Computed values

r2SCAN+rVV10 on rev-vdW-DF2 geometries run on pristine MgO(100), ordered monolayer of the amine C18H39N (R-NH2 → RNH2*, R = octadecyl), 3.25 molecules per nm², 2 per cell (remark: this kind of calculation missed its lab check; such changes were mostly too negative) finished: work function change upon coating (vacuum level shift, no band bending) = -1.27 eV
r2SCAN+rVV10 on rev-vdW-DF2 geometries run on bare m-WO3(001) surface, ordered monolayer of the thiol C7H8S (R-SH → RS* + H*, R = benzyl, H* on a surface anion), 1.84 molecules per nm², 1 per cell (remark: this kind of calculation missed its lab check; such changes were mostly too negative; protons moved, so the layer isn't quite the equation's product) finished: work function change upon coating (vacuum level shift, no band bending) = -1.28 eV
rev-vdW-DF2 run on pristine GaN(10-10), ordered monolayer of the carboxylic acid C12H24O2 (R-COOH → RCOO* + H*, R = undecyl, H* on a surface anion), 4.06 molecules per nm², 2 per cell (remark: this kind of calculation missed its lab check; such changes were mostly too negative) finished: work function change upon coating (vacuum level shift, no band bending) = -0.84 eV
optB88-vdW on rev-vdW-DF2 geometries run on bare NiAl(110), ordered monolayer of the thiol C12H10S (R-SH → RS* + ½ H2, R = biphenyl-4-yl), 3.46 molecules per nm², 2 per cell (remark: this kind of calculation missed its lab check; such changes were mostly too negative; noisy by about 0.05 eV) finished: work function change upon coating = -1.15 eV
rev-vdW-DF2 run on pristine AlN(10-10), ordered monolayer of the phosphonic acid C11H25O3P (R-PO(OH)2 → RPO3H* + H*, R = undecyl, H* on a surface anion), 3.24 molecules per nm², 1 per cell (remark: this kind of calculation missed its lab check; such changes were mostly too negative; protons moved, so the layer isn't quite the equation's product) finished: work function change upon coating (vacuum level shift, no band bending) = 0.69 eV
rev-vdW-DF2 run on α-quartz SiO2(0001) with 9.7 geminal silanols per nm², ordered monolayer of the silanetriol C6H3F5O3Si (O-H* + R-Si(OH)3 → O-Si(OH)2R* + H2O, R = pentafluorophenyl), 2.44 molecules per nm², 1 per cell (remark: this kind of calculation missed its lab check; such changes were mostly too negative; the silanes aren't cross-linked) finished: work function change upon coating (vacuum level shift, no band bending) = 0.10 eV
rev-vdW-DF2 run on unmodified copper (110), ordered monolayer of the thiol C12H26S (R-SH → RS* + ½ H2, R = dodecyl), 3.72 molecules per nm², 1 per cell (remark: this kind of calculation missed its lab check; without the metal adatoms that real thiolates bind; such changes were mostly too negative; a thicker slab binds a little more weakly) finished: work function change upon coating = -0.78 eV
optB88-vdW on rev-vdW-DF2 geometries run on unmodified aluminum (111), ordered monolayer of the carboxylic acid C12H24O3 (R-COOH → RCOO* + ½ H2, R = 11-hydroxyundecyl), 3.63 molecules per nm², 1 per cell (remark: this kind of calculation missed its lab check; such changes were mostly too negative; noisy by about 0.05 eV; a thicker slab binds a little more weakly) finished: work function change upon coating = -1.21 eV
rev-vdW-DF2 run on unmodified platinum (111), ordered monolayer of the phosphonic acid C2H7O3P (R-PO(OH)2 → RPO3H* + ½ H2, R = ethyl), 3.75 molecules per nm², 1 per cell (remark: this kind of calculation missed its lab check; such changes were mostly too negative) finished: work function change upon coating = -1.78 eV
r2SCAN+rVV10 on rev-vdW-DF2 geometries run on unmodified rhodium (111), ordered monolayer of the thiol C11H25NS (R-SH → RS* + ½ H2, R = 11-aminoundecyl), 4.02 molecules per nm², 1 per cell (remark: this kind of calculation missed its lab check; such changes were mostly too negative) finished: work function change upon coating = -2.51 eV
optB88-vdW on rev-vdW-DF2 geometries run on Si(111), with one OH on each top Si atom, ordered monolayer of the aminosilane C16H37NSi (O-H* + R-SiMe2(NMe2) → O-SiMe2R* + HNMe2, R = dodecyl), 2.23 molecules per nm², 2 per cell (remark: this kind of calculation missed its lab check; such changes were mostly too negative) finished: work function change upon coating (vacuum level shift, no band bending) = -0.20 eV
rev-vdW-DF2 run on hydroxylated monoclinic HfO2(001), with 7.6 bridging OH per nm², ordered monolayer of the silanetriol C10H7F17O3Si (O-H* + R-Si(OH)3 → O-Si(OH)2R* + H2O, R = 1H,1H,2H,2H-perfluorodecyl), 3.79 molecules per nm², 1 per cell (remark: this kind of calculation missed its lab check; such changes were mostly too negative; the silanes aren't cross-linked) finished: work function change upon coating (vacuum level shift, no band bending) = 1.22 eV
r2SCAN+rVV10 on rev-vdW-DF2 geometries run on clean rutile TiO2(110) slab, ordered monolayer of the sulfonic acid C4H10O3S (R-SO3H → RSO3* + H*, R = butyl, H* on a surface anion), 3.49 molecules per nm², 2 per cell (remark: this kind of calculation missed its lab check; sensitive to the slab's thickness; such changes were mostly too negative) finished: work function change upon coating (vacuum level shift, no band bending) = -0.57 eV
optB88-vdW on rev-vdW-DF2 geometries run on clean rutile GeO2(110) slab, ordered monolayer of the thiol C4H10S (R-SH → RS* + H*, R = butyl, H* on a surface anion), 2.8 molecules per nm², 1 per cell (remark: this kind of calculation missed its lab check; sensitive to the slab's thickness; such changes were mostly too negative) finished: work function change upon coating (vacuum level shift, no band bending) = -1.75 eV
r2SCAN+rVV10 on rev-vdW-DF2 geometries run on unmodified silver (111), ordered monolayer of the amine C12H27N (R-NH2 → RNH2*, R = dodecyl), 5.56 molecules per nm², 2 per cell (remark: this kind of calculation missed its lab check; such changes were mostly too negative; not every molecule is bonded to the surface) finished: work function change upon coating = -1.75 eV
rev-vdW-DF2 run on pristine (010) surface of β-Ga2O3, ordered monolayer of the amine C8H19N (R-NH2 → RNH2*, R = octyl), 1.46 molecules per nm², 1 per cell (remark: this kind of calculation missed its lab check; such changes were mostly too negative) finished: work function change upon coating (vacuum level shift, no band bending) = -1.15 eV
optB88-vdW on rev-vdW-DF2 geometries run on unmodified ruthenium (0001), ordered monolayer of the amine C10H6F17N (R-NH2 → RNH2*, R = 1H,1H,2H,2H-perfluorodecyl), 2.27 molecules per nm², 1 per cell (remark: this kind of calculation missed its lab check; such changes were mostly too negative; noisy by about 0.05 eV) finished: work function change upon coating = -1.07 eV
r2SCAN+rVV10 on rev-vdW-DF2 geometries run on bare tetragonal SrTiO3(001), TiO2-ended, ordered monolayer of the alcohol C10H5F17O (R-OH → RO* + H*, R = 1H,1H,2H,2H-perfluorodecyl, H* on a surface anion), 2.2 molecules per nm², 2 per cell (remark: this kind of calculation missed its lab check; such changes were mostly too negative) finished: work function change upon coating (vacuum level shift, no band bending) = 0.16 eV
optB88-vdW on rev-vdW-DF2 geometries run on unmodified rhenium (0001), ordered monolayer of the carboxylic acid C9H18O2 (R-COOH → RCOO* + ½ H2, R = octyl), 5.08 molecules per nm², 1 per cell (remark: this kind of calculation missed its lab check; such changes were mostly too negative; noisy by about 0.05 eV) finished: work function change upon coating = -1.77 eV
BEEF-vdW on rev-vdW-DF2 geometries run on pristine ZrN(100), ordered monolayer of the phosphonic acid C6H7O3P (R-PO(OH)2 → RPO3H* + ½ H2, R = phenyl), 3.18 molecules per nm², 1 per cell (remark: this kind of calculation missed its lab check; such changes were mostly too negative) finished: work function change upon coating = 0.10 eV
r2SCAN+rVV10 on rev-vdW-DF2 geometries run on bare β-Mo2N(001), ordered monolayer of the carboxylic acid C5H10O2 (R-COOH → RCOO* + ½ H2, R = butyl), 5.54 molecules per nm², 1 per cell (remark: this kind of calculation missed its lab check; r2SCAN+rVV10's magnetism here may be an artefact; such changes were mostly too negative) finished: work function change upon coating = -0.91 eV
BEEF-vdW on rev-vdW-DF2 geometries run on clean α-Al2O3(0001) surface, ordered monolayer of the carboxylic acid C7HF5O2 (R-COOH → RCOO* + H*, R = pentafluorophenyl, H* on a surface anion), 3.41 molecules per nm², 2 per cell (remark: this kind of calculation missed its lab check; such changes were mostly too negative) finished: work function change upon coating (vacuum level shift, no band bending) = 0.16 eV
rev-vdW-DF2 run on unmodified iridium (111), ordered monolayer of the carboxylic acid C7H5F9O2 (R-COOH → RCOO* + ½ H2, R = 1H,1H,2H,2H-perfluorohexyl), 2.24 molecules per nm², 1 per cell (remark: this kind of calculation missed its lab check; such changes were mostly too negative) finished: work function change upon coating = -1.09 eV
BEEF-vdW on rev-vdW-DF2 geometries run on bare W(110), ordered monolayer of the carboxylic acid C8H8O2 (R-COOH → RCOO* + ½ H2, R = benzyl), 3.54 molecules per nm², 1 per cell (remark: this kind of calculation missed its lab check; such changes were mostly too negative) finished: work function change upon coating = -1.66 eV